Within r2SCAN+U, F4 Mn1 Pd1 (Pmmm, #47) is found to have an E_f of -2.19 eV per atom. Within r2SCAN+rVV10, Cs1 K1 Pt3 Se4 (Fmm2, #42) is found to have a ρ_calc of 7.29 g/cm^3, an energy relative to the most stable decomposition products of 33 meV atom⁻¹ and an E_coh of 4.20 eV per atom. Fr1 S2 Sc1 (I-42d, #122) was studied in DFT-r2SCAN, where its E_f equals -1.84 eV per atom. Ti2N2ICl (P21/m) was studied in DFT-HSE06, where its calculated E_g (direct) equals 0.27 eV. K2 Mo3 Se6 W3 (P-6, #174) was studied in r2SCAN+rVV10, where its magnetic moment per atom equals 0.00 Bohr magnetons per atom. Within DFT-r2SCAN, Al13 Ba7 (P-3m1, #164) is found to have an E_f of -0.27 eV per atom. EuTiO3 (Pm-3m) was studied in DFT-PBE, where its ρ_calc equals 6.80 g/cm^3, its E_coh equals 6.45 eV per atom and its total density of states (TDOS) at E_F equals 0.54 per eV per atom. As measured, EuTiO3 (Pm-3m) has a density of 6.952 g/cm³ (perovskite type, X-ray cell volume). Within DFT-HSE06, lead hexafluorosilicate (R-3m, #166) is found to have a calculated E_g (direct) of 7.93 eV. Within r2SCAN+rVV10, Cs2RuCl6 (I4/mmm) is found to have a maximum local magnetic moment of 1.34 μ_B, a μ_0M of 0.00 T and an E(lowest non-FM order) − E(FM) of -7 meV per magnetic atom. Au1 Cs1 K2 O2 (Pnma, #62) was studied in DFT-r2SCAN, where its r2SCAN electronic dielectric constant equals 3.42. Be3 F2 H4 (C2, #5) was studied in DFT-HSE06, where its magnetic moment per atom equals 0.00 Bohr magnetons per atom. Within DFT-r2SCAN, Ir3 Ni1 Re2 (P-62m, #189) is found to have a compression modulus of 371 GPa.